Computed values

crystal & case & theory & remark & result \\
\hline
organosilicate glass (SiCOH) in porous form (methyl:Si = 2:3, cell formula Si27C18O45H54) & reaction Si-CH3 + CH3OH → Si-OCH3 + CH4 of one molecule with one Si-CH3 bond, molecule in place before attack on Si with 3 O and 1 C ligands, at one bond of length 1.84 Å selected for a low TS, leaving C attached to 3 H and 1 Si at 110°, 111° and 111° relative to the bond & r²SCAN+rVV10 & the glass is a bond-switching model & Bader effective charge of the Si being attacked 3.16 e; Bader charge on the leaving C atom -0.72 e; QTAIM charge of the molecule's O atom -1.18 e; AIM charge on the hydrogen atom being transferred 0.61 e \\
H12Si108 model of a-Si:H with 10% H & reaction Si-Si + CH3OH → Si-OCH3 + H-Si of one molecule with one Si-Si bond, at one 2.43 Å bond picked for a low product, with the attacked Si bonded to 4 Si, and the leaving Si to 4 Si at angles of 62°, 91° and 119° to the bond, in the product & r²SCAN+rVV10 & a learned potential made the glass & Bader effective charge of the Si being attacked 0.54 e; Bader charge on the leaving Si atom 0.70 e; QTAIM charge of the molecule's O atom -1.40 e; AIM charge on the hydrogen atom being transferred -0.62 e \\
amorphous SiOₓ with x = 1.75 (modelled as Si40O70) & reaction Si-Si + NH3 → Si-NH2 + H-Si of one molecule with one Si-Si bond, at one 2.37 Å bond picked for a low transition state, with the attacked Si bonded to 3 O and 1 Si, and the leaving Si to 3 O and 1 Si at angles of 107°, 110° and 112° to the bond, before the molecule comes & r²SCAN+rVV10 & the glass is a bond-switching model & Bader effective charge of the Si being attacked 2.45 e; Bader charge on the leaving Si atom 2.54 e \\
amorphous HfSiO4 & reaction Si-O + HBr → Si-Br + H-O of one molecule with one Si-O bond, at one 1.62 Å bond picked as typical, with the attacked Si bonded to 4 O, and the leaving O to 2 Si at an angle of 138° to the bond, before the molecule comes & r²SCAN+rVV10 & a learned potential made the glass & Bader effective charge of the Si being attacked 3.26 e; Bader charge on the leaving O atom -1.63 e \\